Computed values

Sb2O3 (P63mc) was studied in r2SCAN, where its hole mass (harmonic mean over directions) equals 0.976 m_e.